Simulation summary

the Co-Al compound CoAl (space group Pm-3m) (under (123)[-1-11] shear, all other stress components relaxed) was studied in DFT-r2SCAN (remark: not checked against measurements), where its critical engineering shear strain at the stress peak equals 28 %.